Formula  Symmetry  Functional  Permittivity at 633 nm (ε1)  Permittivity at 633 nm (ε2)
GaPt9Mg2  P4/mmm  DFT (r2SCAN)  1.9  26